We ran r2SCAN ΔSCF on r2SCAN+rVV10 geometries on a surface Hf atom (bonded to 6 O, and to I of the adsorbate; 1.5 Å below the adsorbate-free surface's top heavy atom) beside reacted HI (split into I (on Hf) and H (on O)) on hydroxylated monoclinic HfO2(-111) surface (2.3 terminal OH/nm², 2.3 bridging OH/nm²) (at a coverage of 0.76/nm²) (remark: its lab check passed, but had no case like this; other products may be lower; less sure for a transition metal in a compound) and found that its Hf 4f7/2 binding energy shift relative to the substrate peak is 0.02 eV, its initial-state contribution to the Hf 4f7/2 core-level shift relative to the substrate peak is 0.08 eV and its Hf 4f7/2 XPS shift due to final-state effects, measured from the substrate's own peak is -0.06 eV.